[rev-vdW-DF2] V₆CrGe in Pm3̄, #200: average DOS within approximately ±0.2 eV of the Fermi level = 0.861 states/eV per atom
[LDA] VFeCoPd in Pmmm, #47 (remark: doubtful): average DOS within approximately ±0.2 eV of the Fermi level = 0.654 states/eV per atom, Fermi-surface average of v_F = 2.853 10⁵ m/s, near-E_F spin polarization = -52.16 %, highest spin magnetic moment among all atomic sites = 1.876 μ_B
[r²SCAN] MnCu₅As in P4/mmm, #123: average DOS within approximately ±0.2 eV of the Fermi level = 0.433 states/eV per atom, near-E_F spin polarization = -15.82 %, highest spin magnetic moment among all atomic sites = 4.069 μ_B
[GGA-PBEsol] BaZnPb₂ in I4/mmm, #139, uniaxial [110] strain of +1.5%, laterally clamped: average DOS within approximately ±0.2 eV of the Fermi level = 0.484 states/eV per atom, elastic strain energy = 1.101 meV/atom, longitudinal stress in uniaxial tension (+) or compression (−) = 0.896 GPa